Calculated properties

methylated amorphous SiO2 (a model of SiOCH), with 2.8 Si-CH3 and 1.4 OH per nm², bis(acetylacetonato)dicarbonylruthenium adsorbed on a full inhibitor layer of (dimethylamino)trimethylsilane (bound by SiMe3(NMe2) + H* → SiC3H9* + C2H7N; 0.7 per nm²), 1.45 nm² cell by transition-state theory on optB88-vdW//r2SCAN+rVV10 (remark: not checked against measurements; one patch of a glass that a learned potential made; the slab may have a lower form; with estimated vibrations) -> Arrhenius desorption activation energy of the intact molecule at 250 °C 1.19 eV, log10 of the molecular desorption rate constant in s⁻¹ at 150 °C 4.5, log10 of the molecular desorption rate constant in s⁻¹ at 250 °C 7.2, log10 of the molecular desorption rate constant in s⁻¹ at 350 °C 9.1